Calculated properties

Calculations on molybdenum incorporated on the titanium sublattice (MoTi) in C15 TiCr₂ (sublattice concentration 1/8) with PBEsol yield a density of states within about 0.4 eV of the Fermi energy of 0.678 states/eV per atom. With r²SCAN, we obtain for Ca2Mg3Au2Ga (space group Cm) a density of states within about 0.4 eV of the Fermi energy of 0.452 states/eV per atom. Calculations on gallium on a lattice site (GaAu) in tetragonal Au (space group I4/mmm) (sublattice concentration 1/36) with PBEsol yield a density of states within about 0.4 eV of the Fermi energy of 0.290 states/eV per atom. With PBEsol, we obtain for a neutral Co vacancy in Fe7Co (space group Pmmm) (32-atom cell) a density of states within about 0.4 eV of the Fermi energy of 0.931 states/eV per atom, a spin polarization near the Fermi level of 20.96 %, a cell spin magnetic moment of 67.84 μB and a maximum local spin moment of 2.564 μB. Calculations on palladium incorporated on the copper sublattice (PdCu) (site 2 of 2) in tetragonal PtCu₃ (space group I4/mmm) (sublattice concentration 1/24) with r²SCAN+SOC yield a density of states within about 0.4 eV of the Fermi energy of 0.420 states/eV per atom. Calculations on indium incorporated on the aluminum sublattice (InAl) (14-fold site) in tetragonal Fe₄Al₃Si (space group P4/mmm) (sublattice concentration 1/12) with TM yield a density of states within about 0.4 eV of the Fermi energy of 0.911 states/eV per atom, a spin polarization near the Fermi level of -46.71 %, a cell spin magnetic moment of 6.692 μB and a maximum local spin moment of 0.853 μB. Calculations on Cu2ZnO4 (space group R3m) with HSE06 yield a density of states within about 0.4 eV of the Fermi energy of 0.225 states/eV per atom. Calculations on potassium incorporated on the lanthanum sublattice (KLa) (13-fold site) in orthorhombic Mg₄La₂RhAg (space group Amm2) (sublattice concentration 1/8) with r²SCAN yield a density of states within about 0.4 eV of the Fermi energy of 0.571 states/eV per atom. With vdW-DF2, we obtain for monoclinic ZrSn₂TeSSe₄ (space group Cm) a density of states within about 0.4 eV of the Fermi energy of 0.208 states/eV per atom. With r²SCAN, we obtain for a neutral Ta vacancy (site 2 of 2) in TiAlTa2C4 (space group P2/m) (32-atom cell) a density of states within about 0.4 eV of the Fermi energy of 0.213 states/eV per atom. Calculations on strontium incorporated on the calcium sublattice (SrCa) in rhombohedral Ca₂Rh₃Pt (space group R3̄m) (sublattice concentration 1/8) with r²SCAN yield a density of states within about 0.4 eV of the Fermi energy of 0.770 states/eV per atom. Calculations on hafnium incorporated on the lanthanum sublattice (HfLa) (site 2 of 5) in tetragonal MgLa₁₂In₃ (space group P4/mmm) (Hf doping level: 4.17%) with r²SCAN (remark: doubtful: the cells may differ in a second way, such as a distortion that only some of them made, so their differences needn't come from the stated change) yield a density of states within about 0.4 eV of the Fermi energy of 1.154 states/eV per atom. Calculations on rhombohedral BaMgPdAl (space group R3m) with HSE06 yield a density of states within about 0.4 eV of the Fermi energy of 0.576 states/eV per atom. Calculations on a neutral oxygen interstitial (Oᵢ) in tetragonal TiNbPdZn (space group P4mm) (32-site supercell) with BEEF-vdW yield a density of states within about 0.4 eV of the Fermi energy of 0.754 states/eV per atom. With optB88-vdW, we obtain for Ta3Pd (space group Pm-3n) a density of states within about 0.4 eV of the Fermi energy of 1.012 states/eV per atom. With rev-vdW-DF2, we obtain for trigonal YPtPdIn (space group P3̄m1) a density of states within about 0.4 eV of the Fermi energy of 0.522 states/eV per atom.